Simulation summary

r2SCAN meta-GGA gives a X2 phase Y2SiO5(110) slab (SiO2 termination above O) a position of filled surface states above the valence band edge of 0.46 eV, an energy of the lowest unoccupied surface state below the CBM of 0.53 eV and a mean in-plane tensile surface stress of 0.9 N/m.
r2SCAN meta-GGA gives a T′-Nd2CuO4(001) slab (a half layer of CuO2 termination above Nd) (remark: 4f levels left out) a position of filled surface states above the valence band edge of 0.15 eV and a mean in-plane tensile surface stress of -1.1 N/m.
r2SCAN+U gives a Ca2CrNbO6(010) slab (P2_1/c) (2 O termination above Ca) a position of filled surface states above the valence band edge of 0.72 eV and a mean in-plane tensile surface stress of 0.5 N/m.
r2SCAN meta-GGA predicts that the (110) surface of half-Heusler TiRhSb (F-43m) (ending in TiRhSb over TiRhSb) has a position of filled surface states above the valence band edge of 0.11 eV, an energy of the lowest unoccupied surface state below the CBM of 0.53 eV and a mean in-plane tensile surface stress of 1.8 N/m.
r2SCAN meta-GGA predicts that an Y3CuSnS7(10-10) slab (P6_3) (a half layer of Cu termination above S) has a position of filled surface states above the valence band edge of 0.24 eV and a mean in-plane tensile surface stress of -0.2 N/m.
r2SCAN meta-GGA gives a Na3In(PO4)2(100) slab (C2/m) (a half layer of O termination above Na) a position of filled surface states above the valence band edge of 0.57 eV, an energy of the lowest unoccupied surface state below the CBM of 0.48 eV and a mean in-plane tensile surface stress of 1.6 N/m.
r2SCAN meta-GGA gives a thortveitite-type Sc2Ge2O7(111) slab (O termination above O and Sc) a position of filled surface states above the valence band edge of 0.25 eV, an energy of the lowest unoccupied surface state below the CBM of 0.53 eV and a mean in-plane tensile surface stress of 0.8 N/m.
r2SCAN meta-GGA gives a 2H delafossite CuAlO2(10-10) slab (CuO2 termination above 2 Al) a position of filled surface states above the valence band edge of 0.44 eV and a mean in-plane tensile surface stress of 2.0 N/m.
r2SCAN meta-GGA predicts that the (12-1) surface of PdS2O7 (P21/c) (ending in half a plane of O over 2 O, half a plane of O and SO2) has a position of filled surface states above the valence band edge of 0.30 eV, an energy of the lowest unoccupied surface state below the CBM of 0.86 eV and a mean in-plane tensile surface stress of 1.2 N/m.
r2SCAN meta-GGA gives a Dy3InS6(010) slab (Pnnm) (a half layer of In termination above S) (remark: 4f levels left out) a position of filled surface states above the valence band edge of 0.46 eV and a mean in-plane tensile surface stress of -0.5 N/m.
r2SCAN meta-GGA gives an Y4TiO4Se4(010) slab (C2/m) (Se (out of Y4TiO4Se4) termination above Y4TiO4Se3 (out of Y4TiO4Se4) and Y4TiO4Se4) a position of filled surface states above the valence band edge of 0.38 eV, an energy of the lowest unoccupied surface state below the CBM of 0.13 eV and a mean in-plane tensile surface stress of 0.7 N/m.
r2SCAN+U gives a Ni9O10(1-11) slab (P-1) (O termination above Ni, O, Ni, O and Ni) a position of filled surface states above the valence band edge of 0.20 eV and a mean in-plane tensile surface stress of 1.8 N/m.
r2SCAN meta-GGA gives a Ba2Mg(BO3)2(01-15) slab (R-3m) (O termination above 2 O) a position of filled surface states above the valence band edge of 0.23 eV, an energy of the lowest unoccupied surface state below the CBM of 1.26 eV and a mean in-plane tensile surface stress of 0.3 N/m.
r2SCAN meta-GGA gives a BaAu2(SO4)4(100) slab (C2/m) (2 O termination above S2O2) a position of filled surface states above the valence band edge of 0.38 eV and a mean in-plane tensile surface stress of -0.1 N/m.
r2SCAN meta-GGA predicts that a ZnGa2SiAs4(101) slab (I-42m) (a half layer of Zn termination above As) has a position of filled surface states above the valence band edge of 0.33 eV and a mean in-plane tensile surface stress of 0.1 N/m.
r2SCAN meta-GGA predicts that an Y3CoAlS7(10-10) slab (P6_3) (a half layer of Co termination above S, S, S, Y, Y, S, AlS, Y, S, S, S, S, Y, AlS, S, Y, Y, S, S, S and 2 Co) has a position of filled surface states above the valence band edge of 0.32 eV and a mean in-plane tensile surface stress of -0.4 N/m.